formula; space group; system; functional; remark; result
ordered Cd0.4Hg0.6Te (100) surface; Imm2; slab thickness = 9.2 Å; BEEF-vdW; -; conduction band minimum below the vacuum level 4.39 eV
K2LiAgTiS4; P1; -; DFT-HSE06; -; computed electronic band gap 1.13 eV
MnPd14Ga; P4/mmm; Zn replacing Pd (Zn_{Pd}) (site 2 of 5), sublattice concentration 1/28; DFT-PBEsol; doubtful; net spin magnetisation per cell 10.47 μB
Zr6Ga2Al; -; (10-10)-cut slab, ~13 Å thick, indexed on the ordered crystal's axes; DFT-HSE06; -; near-Fermi-level density of states (DOS, window half-width ≈ 0.2 eV) 0.985 states/eV per atom
PdNi2B; Cmcm; (010) surface, 8.3 Å film; HSE03; -; near-Fermi-level density of states (DOS, window half-width ≈ 0.2 eV) 0.476 states/eV per atom
β-K2SO4-type dibarium silicate; -; B replacing Si (B_{Si}), sublattice concentration 1/4; DFT-PBEsol; -; "net spin magnetisation per cell 1 μB; maximum local spin moment 0.343 μB"
PtPb3Bi; P4_2/mnm; neutral vacancy on the Pb sublattice (V_{Pb}) (4-fold site), 40-atom supercell; DFT (LDA); -; near-Fermi-level density of states (DOS, window half-width ≈ 0.4 eV) 0.457 states/eV per atom
La5Rh2Au; Fmmm; Ag replacing Rh (Ag_{Rh}), sublattice concentration 1/8; DFT-PBEsol; -; "lattice constant a 11.00 Å; unit-cell parameter b 11.40 Å; c lattice constant 13.55 Å; average bond length at the dopant site (9 nearest neighbors) 3.140 Å; relative change in volume per atom 0.599 %"
K2ThSnSe4; P2/m; neutral H interstitial (H_{i}), vs. pure elements, 32 atoms/cell; SevenNet-0 (machine-learned potential); -; energy of formation 0.94 eV
Cr4Al; -; (110)-cut slab, approximately 9 Å thick, {310} in cubic notation, with manganese replacing the outermost chromium; DFT-r2SCAN; doubtful; net magnetization 0.34 μ_B/atom
Zn5CdS2SeTe3; Cm; -; rSCAN; doubtful: it includes the strain energy of another functional's geometry; enthalpy of formation -0.70 eV per atom
Ti6Bi2N; P-3m1; neutral native Bi interstitial (Bi_{i}), vs. pure elements, 27 atoms/cell; r2SCAN+D3(BJ); -; energy of formation 5.24 eV